DFT results

| compound | symmetry | case | functional | aluminum-27 nuclear quadrupole coupling eQV_zz/h [MHz] | Voronoi spin population of the atom [electrons] |
|---|---|---|---|---|---|
| wurtzite AlN | P63mc | S on N's site next to Zn on Al's site, charge +1, spin 1/2, about Cs symmetry, nucleus: Al with 4 N at 1.89 Å, 2.87 Å from the atom with the most spin | DD-PBE0 on HSE06 geometries | 1.04 | -0.003 |
| alpha-Al2O3 | R-3c | interstitial Rh, charge +1, spin 1, about S6 symmetry, nucleus: Al with 6 O at 1.83 to 2.06 Å, 2.84 Å from the atom with the most spin, mean of 6 alike | PBEsol on HSE06 geometries | 1.96 | -0.002 |